DFT results

Task: estimate the HSE06+D3(BJ) result for F in P21/c, No. 14.
Answer: calculated energy band gap 5.98 eV